First-principles data

Calculations on Hf$_3$SnO$_8$ (P1, #1) with PBE0 yield an E$_g$^PBE0 of 6.10 eV.
Calculations on K$_6$CdBr$_8$ (Fm$\bar{3}$m, #225) with PBE0 yield an E$_g$^PBE0 of 5.38 eV.